Simulation summary

| Formula | Space group | Case | Functional | Remark | log₁₀ solubility of He (He/host atomic ratio) at 100 °C | log₁₀ solubility of He (He/host atomic ratio) at 400 °C | log₁₀ solubility of He (He/host atomic ratio) at 800 °C |
|---|---|---|---|---|---|---|---|
| hexagonal Ti | P63/mmc | He bound to a monovacancy, 1 bar He, equilibrium vacancies, compound phases excluded | r2SCAN+rVV10 on rescaled r2SCAN geometries | not checked against measurements | -58.9 | -34.8 | -23.6 |